First-principles data

The reaction C6H15OSi* + H* → C6H16OSi at a full inhibitor layer of butyl(dimethylamino)dimethylsilane (bound by SiMe2(nBu)(NMe2) + H* → SiC6H15* + C2H7N; 2.7 per nm²) on a-Al2O3 with an OH site density of 7.2 sites/nm² (1.11 nm² cell) was studied in transition-state theory on optB88-vdW//r2SCAN+rVV10 (remark: r2SCAN+rVV10 missed its lab check on layers' densities and losses; one patch of a glass that a learned potential made; the slab has a lower form), where its log10 of the net rate per site in s⁻¹, ignoring competing reactions (150 °C) equals 1.3, its log10 of the net rate per site in s⁻¹, ignoring competing reactions (250 °C) equals 4.8, its log10 of the net rate per site in s⁻¹, ignoring competing reactions (350 °C) equals 7.2 and its log10 of the net rate per site in s⁻¹, ignoring competing reactions (450 °C) equals 8.8.
Within LC-ωPBE-D3(BJ)/SMD//B3LYP-D4, the aqueous reaction Si(NH2)2(OH)-NHSiH3 + OH⁻ (Si–N scission, SiN_x cluster model) (no further explicit waters, etchant at 1 mol/L, associative path) (remark: this method missed its lab check; the change with temperature is unreliable; with so few waters the separated reactants lie too high, so the etchant seems too reactive; ωB97M-V's Si-N barriers are far below those from measured etch rates) is found to have a log10 of the Eyring rate per bond in s⁻¹ (80 °C, 1 mol/L of etchant) of 1.2.